Simulation summary

r2SCAN gives NbCrSe2 [P-6m2] (remark: not the ground state) a mean density of states in a window of roughly ±0.2 eV centred on E_F of 0.344 states/eV per atom, a mean Fermi speed of 3.650 10⁵ m/s, a near-E_F spin polarization of 38.39 % and a max. atomic spin moment m_s of 3.858 μ_B.
LDA predicts that TiWN (titanium tungsten nitride) [P31m] (-1.2% isotropic strain within the (0001) plane) has a mean density of states in a window of roughly ±0.2 eV centred on E_F of 0.418 states/eV per atom.
PBEsol gives CdAu2SiSe4 [I-4] (remark: doubtful) a mean density of states in a window of roughly ±0.2 eV centred on E_F of 0.018 states/eV per atom.
vdW-DF-C09 gives In2GaS4 (indium gallium sulfide) [P3m1] a mean density of states in a window of roughly ±0.2 eV centred on E_F of 0.441 states/eV per atom.
In the lab, CoSi2 (Fm-3m) shows a Young's modulus of 160 GPa, a C11 of 225 GPa (single crystal, 298 K, ultrasonic) and a C12 of 138 GPa (single crystal, 298 K, ultrasonic). PBE predicts that fluorite-type CoSi2 [Fm-3m] has a mean density of states in a window of roughly ±0.2 eV centred on E_F of 0.350 states/eV per atom, a mean Fermi speed of 7.389 10⁵ m/s, a polycrystalline shear modulus in the Voigt-Reuss-Hill approximation of 66.01 GPa, a Young's modulus (Voigt–Reuss–Hill average) of 176.4 GPa, a second-order elastic constant C11 of 237.9 GPa and a second-order elastic constant C12 of 149.6 GPa.
WC predicts that Cu2CdSnO4 [P-3m1] has a mean density of states in a window of roughly ±0.2 eV centred on E_F of 0.556 states/eV per atom and a max. atomic spin moment m_s of 0.000 μ_B.
LDA predicts that CoNiB2 [Amm2] (+3% biaxial strain in the (001) plane, other dimensions held) has a mean density of states in a window of roughly ±0.2 eV centred on E_F of 0.554 states/eV per atom and a mean Fermi speed of 3.112 10⁵ m/s.
PBEsol predicts that the Nb-Al-Co-Ni compound NbAlCoNi [Pmmm] (at the lattice parameters of NbRuCoNi) has a mean density of states in a window of roughly ±0.2 eV centred on E_F of 1.044 states/eV per atom, a mean Fermi speed of 2.563 10⁵ m/s and a max. atomic spin moment m_s of 0.000 μ_B.
LDA predicts that Zr2NbN3 (zirconium niobium nitride) [P-3m1] (-1% isotropic strain within the (0001) plane) has a mean density of states in a window of roughly ±0.2 eV centred on E_F of 0.372 states/eV per atom.
PBE predicts that Bi2PtSnO6 (bismuth platinum tin oxide) [R-3] has a mean density of states in a window of roughly ±0.2 eV centred on E_F of 0.283 states/eV per atom.
PBE+SOC predicts that the Pt-Ag-Cu compound PtAgCu3 [Cm] has a mean density of states in a window of roughly ±0.2 eV centred on E_F of 0.357 states/eV per atom.
PBEsol predicts that the Ta-Nb-Co-Cu compound TaNbCo3Cu3 [P-6m2] (+2.4% isotropic strain within the (11-20) plane) has a mean density of states in a window of roughly ±0.2 eV centred on E_F of 0.800 states/eV per atom, an E(ε) − E(0) of 15.28 meV/atom and an average in-plane normal stress (+ tensile, − compressive) of 8.255 GPa.